Calculated properties

HfZr9In2 in #123; r²SCAN; electrons per atom (filled shells, In 5p): 2.5; band centre from the Fermi level (filled shells, In 5p): -2.32 eV
C18H7F5 in #15; r2SCAN+rVV10; mean electron effective mass: 12.00 electron masses
Ho2Sn2O7 pyrochlore, Sn-119 Moessbauer spectrometry; r²SCAN; isomer shift against CaSnO3 or SnO2 (Sn): 0.11 mm/s; quadrupole splitting (Sn): -0.84 mm/s; field gradient Vzz (Sn): 10.2 ×10²¹ V/m²; field gradient's asymmetry (Sn): 0.00
Y5AlBi2 in #55; r2SCAN+rVV10; calculated band gap with spin-orbit coupling: 0.00 eV
La3Al2Sn3 in Cmcm; r²SCAN; electrons per atom (filled shells, Sn 5s): 1.3; band centre from the Fermi level (filled shells, Sn 5s): -7.55 eV; electrons per atom (filled shells, Sn 5p): 2.7; band centre from the Fermi level (filled shells, Sn 5p): -2.50 eV
Sc2ZrCoCu2Al3 in #38; r²SCAN (remark: metallic, and in good metals electrons carry most of the heat); bulk over shear modulus: 2.18; longitudinal sound speed: 6.03 km/s; transverse sound speed: 3.22 km/s; mean sound speed: 3.60 km/s; Debye temperature: 422 K; minimum lattice thermal conductivity: 1.1 W/(m K)
Li4FeSbPo2O12 in P1; r²SCAN; distance to the next valence band of its spin: 0.19 eV
K3AcBr6 in P21/c; r2SCAN+rVV10; formation energy: -2.10 eV per atom
ZnIn2Se4 in #111; r2SCAN with spin–orbit coupling; valence split off energy: 0.37 eV; valence spin splitting: 0.00 meV; valence spin splitting coefficient α: 0.05 eV Å; conduction spin splitting: 0.00 meV; conduction spin splitting coefficient α: 0.05 eV Å
GaPTeSe3 in #1; r2SCAN+rVV10; elastic constant (C11): 44.5 GPa; elastic constant (C12): 4.5 GPa; elastic constant (C13): 26.1 GPa; elastic constant (C22): 37.4 GPa; elastic constant (C23): 23.2 GPa; elastic constant (C33): 41.4 GPa
Sr3Al2Sn4 in C2/m; r²SCAN; elastic constant (C44): 22.3 GPa; elastic constant (C55): 24.8 GPa; elastic constant (C66): 33.6 GPa; elastic constant (C15): 3.4 GPa; elastic constant (C25): -5.4 GPa; elastic constant (C35): -4.7 GPa
Cs3(NH3)4H3 in #220; r²SCAN; electrons per atom (filled shells, Cs 5p): 6.0; band centre from the valence band top (filled shells, Cs 5p): -7.85 eV; electrons per atom (filled shells, N 2p): 4.4; band centre from the valence band top (filled shells, N 2p): -4.89 eV; electrons per atom (filled shells, H 1s): 0.7; band centre from the valence band top (filled shells, H 1s): -3.83 eV
Nb7Pt in R-3m; r²SCAN; interband ε2 (3 eV): 18; interband ε2 (5 eV): 16
Pd7GaP2Te2 in #139; r²SCAN; permittivity at 633 nm (ε1): -13; permittivity at 633 nm (ε2): 28
K2Tl3GaBr6 in #12; r2SCAN+rVV10; mean electron effective mass: 0.45 electron masses
SnSe in #107; r2SCAN+rVV10; energy above hull: 40 meV/atom; cohesive energy: 3.52 eV/atom; density: 6.10 g/cm³; formation energy with spin-orbit coupling: -0.429 eV/atom [observed: SnSe (Pnma): cohesive energy = 619 kJ/mol (heats of formation), density = 6.18 g/cm³ (theoretical (fully dense) density), formation enthalpy = -88.6 kJ/mol]